With r2SCAN, we obtain for K₂O₁₂Sr₂W₃ (P1) a density of 4.47 g/cm3, a signed distance to the hull of all other phases (positive above) of 75 meV/atom and a cohesive energy E_c of 5.96 eV/atom.
Calculations on CMn₃Mo₃ (Fd-3m) with r2SCAN yield a density of 8.52 g/cm3, a signed distance to the hull of all other phases (positive above) of 11 meV/atom, a cohesive energy E_c of 4.93 eV/atom and a D(E_F) of 0.52 per eV per atom.
With r2SCAN, we obtain for LaPdBi (P63mc) a density of 9.51 g/cm3, a signed distance to the hull of all other phases (positive above) of 55 meV/atom, a cohesive energy E_c of 4.49 eV/atom and a D(E_F) of 0.07 per eV per atom.
With r2SCAN, we obtain for H₂KPd₂ (P-3m1) a density of 6.62 g/cm3, a signed distance to the hull of all other phases (positive above) of 192 meV/atom, a cohesive energy E_c of 2.80 eV/atom and a D(E_F) of 0.22 per eV per atom.
Calculations on Mn₄Mo₃O₁₃ (R3) with r2SCAN+U yield a density of 2.05 g/cm3 and a signed distance to the hull of all other phases (positive above) of 146 meV/atom.
Calculations on CoFePt (P-3m1) with r2SCAN yield a density of 13.05 g/cm3, a signed distance to the hull of all other phases (positive above) of 138 meV/atom, a cohesive energy E_c of 5.15 eV/atom and a D(E_F) of 0.71 per eV per atom.
Calculations on Bi2VTe4 (R-3m) with r2SCAN+rVV10 yield a density of 7.35 g/cm3, a signed distance to the hull of all other phases (positive above) of 38 meV/atom and a cohesive energy E_c of 3.20 eV/atom.
Calculations on Br₆MnTc (P-31m) with r2SCAN+U yield a density of 4.12 g/cm3 and a signed distance to the hull of all other phases (positive above) of 8 meV/atom.
Calculations on AsBaFe₂P (I4mm) with r2SCAN yield a density of 5.77 g/cm3, a cohesive energy E_c of 4.27 eV/atom and a D(E_F) of 0.10 per eV per atom.
Calculations on Na₂O₈P₂Zr (P-3) with r2SCAN yield a density of 2.99 g/cm3, a signed distance to the hull of all other phases (positive above) of 13 meV/atom and a cohesive energy E_c of 5.63 eV/atom.
With PBE, we obtain for Ba(OH)Cl·2H₂O (P4/nmm) a density of 2.85 g/cm3, a signed distance to the hull of all other phases (positive above) of -9 meV/atom and a cohesive energy E_c of 3.89 eV/atom.
Calculations on BaCu₂O₂ (I-42d) with r2SCAN yield a density of 5.00 g/cm3, a signed distance to the hull of all other phases (positive above) of 45 meV/atom and a cohesive energy E_c of 4.55 eV/atom.
Calculations on Au₂BrI (R3) with rev-vdW-DF2 yield a density of 7.70 g/cm3 and a signed distance to the hull of all other phases (positive above) of 54 meV/atom.
With r2SCAN+U+rVV10, we obtain for Cl₄FeRb₂ (Fmmm) a density of 3.12 g/cm3 and a signed distance to the hull of all other phases (positive above) of 9 meV/atom.
With r2SCAN, we obtain for CdNi2O4 (I41/amd) a density of 6.41 g/cm3, a signed distance to the hull of all other phases (positive above) of 14 meV/atom, a cohesive energy E_c of 4.22 eV/atom and a D(E_F) of 0.05 per eV per atom.
Calculations on CsNaO₂ (P6₃/mmc) with r2SCAN yield a density of 4.20 g/cm3 and a cohesive energy E_c of 2.99 eV/atom.
Calculations on CsFeO₈Se₂ (P-3m1) with r2SCAN+U yield a density of 3.63 g/cm3 and a signed distance to the hull of all other phases (positive above) of 46 meV/atom.
With r2SCAN+rVV10, we obtain for CuIMnSe (P3m1) a density of 5.29 g/cm3, a signed distance to the hull of all other phases (positive above) of 69 meV/atom and a cohesive energy E_c of 3.46 eV/atom.
Calculations on Cs₇F₁₁Mn₂ (Cmmm) with r2SCAN+U yield a density of 4.60 g/cm3.
With r2SCAN+U, we obtain for CsCoO2 (Pna21) a density of 5.14 g/cm3 and a signed distance to the hull of all other phases (positive above) of 24 meV/atom.
With r2SCAN, we obtain for Co₂Na₃O₆Sb (C2/m) a density of 5.08 g/cm3, a signed distance to the hull of all other phases (positive above) of 0 meV/atom and a cohesive energy E_c of 4.31 eV/atom.
With r2SCAN, we obtain for RbAgF2 (Pa-3) a density of 4.70 g/cm3, a signed distance to the hull of all other phases (positive above) of 106 meV/atom and a cohesive energy E_c of 3.27 eV/atom.
With r2SCAN, we obtain for AsAu₂Li (Cmme) a density of 8.84 g/cm3, a signed distance to the hull of all other phases (positive above) of 48 meV/atom and a cohesive energy E_c of 3.13 eV/atom.
With r2SCAN, we obtain for Ge₂LiO₆Sc (R3) a density of 5.09 g/cm3, a signed distance to the hull of all other phases (positive above) of 108 meV/atom and a cohesive energy E_c of 5.37 eV/atom.
Calculations on KNi₄Se₂Te₂ (I4/mmm) with r2SCAN yield a density of 6.12 g/cm3, a signed distance to the hull of all other phases (positive above) of 30 meV/atom, a cohesive energy E_c of 3.66 eV/atom and a D(E_F) of 0.56 per eV per atom.
With r2SCAN, we obtain for KEuAu5Si3 (P4mm) a density of 10.23 g/cm3, a signed distance to the hull of all other phases (positive above) of 41 meV/atom, a cohesive energy E_c of 3.82 eV/atom and a D(E_F) of 0.37 per eV per atom.
Calculations on Co₂Fe₅P (I4/mmm) with r2SCAN yield a density of 7.76 g/cm3, a signed distance to the hull of all other phases (positive above) of 141 meV/atom, a cohesive energy E_c of 4.62 eV/atom and a D(E_F) of 0.49 per eV per atom.
Calculations on AlCu₃S₄ (P3m1) with r2SCAN+rVV10 yield a density of 4.13 g/cm3, a signed distance to the hull of all other phases (positive above) of 174 meV/atom, a cohesive energy E_c of 4.01 eV/atom and a D(E_F) of 0.23 per eV per atom.
With PBE, we obtain for BCY (Cmcm) a density of 4.78 g/cm3, a signed distance to the hull of all other phases (positive above) of 58 meV/atom, a cohesive energy E_c of 6.54 eV/atom and a D(E_F) of 0.19 per eV per atom.
In the lab, Al2H8Mg (P-3m1) shows a density of 1.1 g/cm³. With r2SCAN+rVV10, we obtain for Al₂H₈Mg (P1) a density of 1.31 g/cm3, a signed distance to the hull of all other phases (positive above) of 74 meV/atom and a cohesive energy E_c of 2.60 eV/atom.
With r2SCAN, we obtain for NaNbSe₂ (P6₃/mmc) a density of 5.57 g/cm3 and a cohesive energy E_c of 4.34 eV/atom.
Experimentally, Fe3O2(BO3) (paigeite, Pbam) has a density of 4.7 g/cm³. Calculations on Fe3O2(BO3) (P2/m) with r2SCAN+U yield a density of 4.75 g/cm3 and a signed distance to the hull of all other phases (positive above) of -27 meV/atom.